Simulation summary

When the (101) facet of BiBaS2F [P4/nmm] (11.8 Å thick film) is calculated with r2SCAN+SOC (remark: doubtful: it includes the strain energy of another functional's geometry), the γ_surf is 0.49 J/m2.
When a neutral Sr vacancy defect in RhSrGeSi2 [I4mm] (25-atom supercell, referenced to the pure elements) is calculated with GGA-PBEsol, the defect formation energy is 3.81 eV.
When Y8Cu3Au3Zn2 [I4/mmm] is calculated with r2SCAN+rVV10, the average DOS within approximately ±0.4 eV of the Fermi level is 0.604 states/eV per atom and the formation energy referenced to the P4/mmm phases of Y4Au3Zn and Y4Cu3Zn is 0.219 meV per atom.
We ran LDA on Zr5In3 [P63/mcm] and found that its average DOS within approximately ±0.4 eV of the Fermi level is 1.076 states/eV per atom.
We ran PET-MAD-S 1.6 (machine-learned potential) on ZnAu5Sr [I-4m2] and found that its average volume per atom is 19.8 A^3/atom.
We ran r²SCAN on a (110) film of Ru2MoHf3 (thickness: approx. 11 Å) and found that its work function φ is 4.35 eV.
When a Hf dopant on a Zr site in ZrSc3Ge2C2 [P3m1] (1/4 substitution) is calculated with rev-vdW-DF2, the average DOS within approximately ±0.4 eV of the Fermi level is 0.301 states/eV per atom.
We ran HSE on the (110) facet of MoW2 [I4/mmm] (11.1 Å thick film) and found that its average DOS within approximately ±0.2 eV of the Fermi level is 0.562 states/eV per atom.
We ran HSE06+D3 on a sheet of SnCu2Br6 [R-3] (2L) and found that its theoretical E_g (direct) is 1.710 eV.
When Ba2IrO3 [Immm] is calculated with GGA-PBEsol, the average volume per atom is 16.9 A^3/atom.
We ran HSE12s on the (001) surface of Zr2BN [Cmcm] (9.5 Å film) and found that its work function φ is 3.21 eV.
When an Ag dopant on a Nb site in Pt2Nb [Immm] (1/9 substitution) is calculated with GGA-PBEsol, the ΔE_sub is 2.71 eV.